## bare wurtzite ZnO(10-10), ordered monolayer of the phosphonic acid C10H6F17O3P (R-PO(OH)2 → RPO3H* + H*, R = 1H,1H,2H,2H-perfluorodecyl, H* on a surface anion), 2.98 molecules per nm², 1 per cell
rev-vdW-DF2 results
remark: this kind of calculation missed its lab check
film thickness from the topmost atom of the uncoated substrate to the topmost atom of the monolayer, ignoring hydrogen: 14.2 angstrom